optB88-vdW//rev-vdW-DF2 run on the reaction SiH2I2* → SiH2I* + I* on Si-terminated TaSi2(10-12) precovered with 7.9 Br per nm², 1.53 nm² cell (remark: the same calculation in rev-vdW-DF2 missed its lab check on clean surfaces' barriers; the surface itself rearranges; the layer rearranges into a higher form than its reference, and a lower one may exist; an adsorbed state may be short-lived; the layer has a lower arrangement that the search missed; may include a further rebuilding of the surface; only an estimate, as no saddle converged) finished: reverse reaction barrier with respect to separately adsorbed products = 1.96 eV